| Crystal | Space group | Theory | Reflectance at a wavelength of 450 nm [%] | Reflectance at a wavelength of 550 nm [%] | Reflectance at a wavelength of 633 nm [%] | Reflectance at a wavelength of 650 nm [%] |
|---|---|---|---|---|---|---|
| CaPt2Bi2 | P2_1/m, #11 | r²SCAN+rVV10 | 46 | 47 | 52 | 53 |
| LaRh2Si2 | I4/mmm, #139 | r²SCAN | 43 | 43 | 47 | 47 |
| Y2CuAu3 | P4mm, #99 | r²SCAN | 45 | 50 | 56 | 56 |
| LaPdAuSn2 | P2_1/m, #11 | r²SCAN | 45 | 51 | 53 | 53 |
| Mg5Pt | Pmma | r²SCAN | 79 | 81 | 85 | 85 |
| Sr2AgAu4Sb3 | P-4m2 | r²SCAN+rVV10 | 49 | 49 | 47 | 46 |
| Rb2Pd2Hg | R-3m, #166 | r²SCAN+rVV10 | 33 | 38 | 39 | 40 |
| Gd2RuAl3 | P6_3/mmc, #194 | r²SCAN | 50 | 55 | 54 | 54 |